Na₃NO₃Se (R3c, No. 161), keeping the Ag₃NO₃Se lattice by DFT (PBEsol) => shear modulus (Hill average) 14.25 GPa, Young's modulus (Hill average) 37.56 GPa, elastic constant C11 40.52 GPa, elastic constant C12 24.21 GPa, elastic constant C13 29.49 GPa
Zr₂Ti₂Ru₃N₇ (R3m, No. 160) by PET-OMat-S (machine-learned potential) => shear modulus (Hill average) 123.4 GPa, Young's modulus (Hill average) 320.2 GPa, elastic constant C11 454.2 GPa, elastic constant C12 182.6 GPa, elastic constant C13 194.5 GPa, elastic constant C33 339.4 GPa
CrPt₄Ni₃ (I4/mmm, No. 139) by DFT (PBEsol) => shear modulus (Hill average) 113.2 GPa, Young's modulus (Hill average) 295.1 GPa, elastic constant C11 372.2 GPa, elastic constant C12 212.3 GPa, elastic constant C13 192.3 GPa, elastic constant C33 330.4 GPa
Pb₃Si₃N₈ (P6̄, No. 174) by PET-OMAD-S (machine-learned potential) => shear modulus (Hill average) 63.87 GPa, Young's modulus (Hill average) 161.2 GPa, elastic constant C11 205.0 GPa, elastic constant C12 80.60 GPa, elastic constant C13 40.42 GPa, elastic constant C33 286.1 GPa
Mn2P (I4/mcm) by MACE-MPA-0 (machine-learned potential) => shear modulus (Hill average) 70.53 GPa, Young's modulus (Hill average) 185.4 GPa, elastic constant C11 319.6 GPa, elastic constant C12 146.7 GPa, elastic constant C13 99.10 GPa, elastic constant C33 215.7 GPa
TaNbInSi (P3̄m1, No. 164) by MACE-MPA-0 (machine-learned potential) => shear modulus (Hill average) 43.79 GPa, Young's modulus (Hill average) 117.4 GPa, elastic constant C11 155.2 GPa, elastic constant C12 96.87 GPa, elastic constant C13 112.4 GPa, elastic constant C33 155.8 GPa
LiNa₂AgO₂ (I4/mmm, No. 139) by MACE-MPA-0 (machine-learned potential) => shear modulus (Hill average) 26.58 GPa, Young's modulus (Hill average) 65.27 GPa, elastic constant C11 63.10 GPa, elastic constant C12 16.18 GPa, elastic constant C13 8.87 GPa, elastic constant C33 205.7 GPa
Pd₃PtNi₆ (Cm, No. 8), Cm ordering, 41% unlike pairs by EAM (force field) => shear modulus (Hill average) 48.18 GPa, Young's modulus (Hill average) 132.1 GPa, highest zone-centre vibration of the computed cell 276.8 cm⁻¹, energy relative to the Pm order with 54% unlike pairs -9.399 meV/atom, Poisson's ratio (Hill average) 0.371, longitudinal speed of sound in a polycrystal 4.521 km/s
ordered Mg₀.₇₅Zn₀.₂₅Sn₀.₅Si₀.₅O₃ (P1, No. 1) by SevenNet-l3i5+D3(BJ) (machine-learned potential) => shear modulus (Hill average) 46.13 GPa, Young's modulus (Hill average) 120.5 GPa, Poisson's ratio (Hill average) 0.306, longitudinal speed of sound in a polycrystal 6.001 km/s, transverse speed of sound in a polycrystal 3.170 km/s, elastic Debye temperature 470.4 K
TaMoSi (P6̄2m, No. 189) by PET-OMat-S (machine-learned potential) => shear modulus (Hill average) 120.6 GPa, Young's modulus (Hill average) 305.4 GPa, elastic constant C11 384.4 GPa, elastic constant C12 143.5 GPa, elastic constant C13 150.0 GPa, elastic constant C33 307.4 GPa
MnFePtNi₅ (Amm2, No. 38) by MACE-MPA-0 (machine-learned potential) => shear modulus (Hill average) 99.10 GPa, Young's modulus (Hill average) 255.7 GPa, Poisson's ratio (Hill average) 0.290, longitudinal speed of sound in a polycrystal 5.683 km/s, transverse speed of sound in a polycrystal 3.090 km/s, elastic Debye temperature 448.4 K
Cu₅SnGe (P4/mmm, No. 123) by PET-OMat-S (machine-learned potential) => shear modulus (Hill average) 30.42 GPa, Young's modulus (Hill average) 83.25 GPa, elastic constant C11 164.8 GPa, elastic constant C12 60.11 GPa, elastic constant C13 89.59 GPa, elastic constant C33 140.0 GPa